Computed values

a-InGaZnO (In:Ga:Zn = 1:1:2), O atom (neighbours Zn at 1.98 Å (which has 3 O), In at 2.08 Å (6 O), In at 2.16 Å (6 O); 3.37 Å from the defect) at an O vacancy (charge 0; the missing O was bonded to 1 In and 2 Zn; nearest metals In at 1.8 Å, Zn at 1.8 Å, Zn at 2.2 Å, Zn at 2.8 Å and In at 3.4 Å)
functional: LAK on r2SCAN geometries
remark: such values missed their lab check; a learned potential made the glass
quadrupole coupling C_Q of ¹⁷O: 2.84 MHz
field-gradient asymmetry η: 0.87